crystal & space group & system & functional & remark & result \\
\hline
CF3COOH adsorbed on amorphous SiO2 with 4.1 Si-CH3 per nm² & - & coverage 0.69 per nm², intact & r2SCAN+rVV10 & one small patch, and a learned potential made the glass & deformation energy of the surface 0.11 eV; deformation energy of the adsorbate 0.03 eV; interaction energy of the deformed adsorbate and surface -0.86 eV; nonlocal dispersion term of the adsorption energy -0.36 eV \\
ZnO (space group P6_3mc) doped with 5.9×10²⁰ cm⁻³ of In replacing 1.39% of the Zn atoms & - & without spin-orbit coupling, periodic arrangement of neutral dopant atoms, undoped bulk r2SCAN cell dimensions & LAK on r2SCAN geometries & not checked against measurements & shift on doping of the lowest level into which the valence band edge splits -0.251 eV; spectral weight of the lowest level into which the valence band edge splits 9 %; shift on doping of the second-lowest level into which the valence band edge splits 0.010 eV; spectral weight of the second-lowest level into which the valence band edge splits 88 % \\
(Zn, Si)-codoped w-Al$_{0.67}$Sc$_{0.33}$N with Zn on 2.08% and Si on 2.08% of cation sites & - & no applied stress, one SQS realization with cell contents Al$_{30}$Sc$_{16}$SiZnN$_{48}$ & LDA & - & longitudinal sound speed along c at open circuit 8.49 km/s \\
gas-phase reaction Ru(chd)(CO)2 + Si(OH)(NH2)3 → RuH(OSi(NH2)3)(chd)(CO)2 & - & second reactant: a molecular model of a silanol on nitride; surface modeled: silicon nitride; chd: 1,3-cyclohexadiene & r2SCAN-D4//ωB97X-D3(BJ) & not checked against measurements; part of the path wasn't followed, so the barrier may be higher & activation enthalpy at 298 K (from separated reactants, singlet path) 70.4 kJ/mol \\
chlorinated monoclinic HfO2(-111), with 2.3 terminal Cl and 6.9 bridging Cl per nm² & - & recoil ejection of Cl from the surface, kick 25° from the outward normal at a random open azimuth to the Cl atom, which has 1 Cl-Hf bond to the surface and is outermost, 1.31 nm² cell at 0 K & r²SCAN & - & length of its Cl-Hf bond to the surface (before the kick) 2.42 Å; Bader charge of the kicked Cl (before the kick) -0.66 e; mean Bader charge of the Hf bonded to it (before the kick) 2.57 e \\
NiSi (nickel monosilicide) & Pnma & Li incorporated on the Si sublattice & r²SCAN & not checked against measurements & solution energy (against bulk Li and bulk Si) 0.41 eV \\
SiMe3(OH) adsorbed on bare Co(0001) & - & molecularly adsorbed at 1.19 per nm² & r2SCAN+rVV10 & - & net Bader charge on the adsorbate -0.02 e; work function change on adsorption -1.26 eV; magnitude of the adsorbate's Hirshfeld spin moment 0.05 μB \\
H-substituted In$_{2}$O$_{3}$ (Ia-3, 2.08% of O atoms replaced, dopant density 9.5×10²⁰ cm⁻³) & - & without spin-orbit coupling, periodic arrangement of neutral dopant atoms, undoped bulk r2SCAN cell dimensions & r²SCAN & the same calculation in HSE06 missed its lab check & rise of the absorption edge (undoped host with as many electrons in rigid bands) 1.221 eV; optical effective mass (undoped host with as many electrons in rigid bands) 0.389 m_e; unscreened plasma energy (undoped host with as many electrons in rigid bands) 1.84 eV \\
SiF$_{2}$(CH$_{3}$)$_{2}$(a) → SiF$_{2}$CH$_{3}$(a) + CH$_{3}$(a) on the tungsten (110) surface & - & - & non-spin-polarized r2SCAN+rVV10//rev-vdW-DF2 in VASP & the same calculation in rev-vdW-DF2 missed its lab check; these minima needn't be the lowest & forward barrier from the local minimum just before the transition state 0.501 eV; reverse barrier from the local minimum just after the transition state 1.124 eV \\
first intermediate in the aqueous cleavage of the Si-Si bond of SiH2(SiH3)-SiH3 (a cluster model of silicon) by OH⁻ with N(CH3)4⁺ & - & 3 further explicit waters, etchant at 1 mol/L, its parts already together, associative path; at this point: adduct & B3LYP-D4/C-PCM & - & Si-Si distance (bond to the leaving group) 2.347 Å; Si-O distance (new bond) 1.861 Å; angle between the new bond and the bond to the leaving group 96 degrees \\
H$_{2}$S on Ge(100)-(2×1) where every dimer carries one SH on one atom and one H on the other, the SH always on the same side of the row & - & molecularly adsorbed at 0.78 per nm² & ωB97M-V//r2SCAN+rVV10 & not checked against measurements & adsorption energy (negative if bound) -0.27 eV \\
copper replacing ruthenium at a Σ9 (221)/[1$\bar{1}$0] symmetrical tilt grain boundary in RuAl with the CsCl structure & - & GB solute coverage = 3.75 atoms nm⁻² & r²SCAN & - & shortest Cu-Al distance 2.59 Å; shortest Cu-Ru distance 2.82 Å; Bader charge of the Cu solute -0.52 e; expansion normal to the boundary, relative to the clean one 0.02 Å \\
ZrN (zirconium nitride) & Fm$\bar{3}$m & fluorine trapped by the zirconium vacancy, F coordinated by 3 Zr and 4 N, vacancy formation energy included, F from HF releasing H$_{2}$, removed Zr referenced to elemental Zr & RPBE on rescaled r2SCAN geometries & not checked against measurements & solution energy (without zero-point energy) 4.06 eV; solution energy (with zero-point energy from r2SCAN) 4.03 eV \\
SiCl$_{3}$I(a) → SiCl$_{3}$(a) + I(a) on Si-terminated C54-TiSi$_{2}$(111) with 8.8 atoms/nm² of predeposited Si & - & surface cell area 1.36 nm² & harmonic transition-state theory on r2SCAN+rVV10//rev-vdW-DF2 & the same calculation in rev-vdW-DF2 missed its lab check on clean surfaces' barriers & log10 of the forward rate constant in s⁻¹ (200 °C) 7.0; log10 of the forward rate constant in s⁻¹ (300 °C) 8.0; log10 of the forward rate constant in s⁻¹ (400 °C) 8.6; log10 of the backward rate constant in s⁻¹ (300 °C, per site at unit coverages) 0.0; log10 of the reaction probability per collision from the gas (300 °C) -4.9 \\
NiSi$_{2}$ (nickel disilicide) & - & (021)-oriented surface, fluorite structure, unreconstructed, terrace ending in a whole Si-Ni-Si layer, vicinal to (111), third lowest-energy edge termination in PBEsol at midway chemical potentials, whose least coordinated atom is Si with 4 neighbours, stoichiometric & RPBE on rescaled PBEsol geometries & not checked against measurements & surface energy 1.28 J/m2 \\
amorphous phase of In-Ga-Zn-O with 4:1:1 cation stoichiometry & - & O atom (neighbours In at 2.11 Å (which has 6 O), In at 2.23 Å (5 O), In at 2.26 Å (6 O), In at 2.48 Å (6 O); 2.39 Å from the defect) at interstitial H (charge 0; as H on metal; nearest metals In at 2.2 Å, In at 2.6 Å, Ga at 2.6 Å, In at 2.7 Å and In at 3.0 Å) & HSE06 on r2SCAN geometries & a learned potential made the glass; the structure isn't a minimum in HSE06; this form is never the stable one in HSE06 & isotropic ¹⁷O hyperfine coupling -22.2 MHz; principal ¹⁷O hyperfine value (smallest in size) 1.8 MHz; principal ¹⁷O hyperfine value (middle in size) 2.4 MHz; principal ¹⁷O hyperfine value (largest in size) -70.7 MHz \\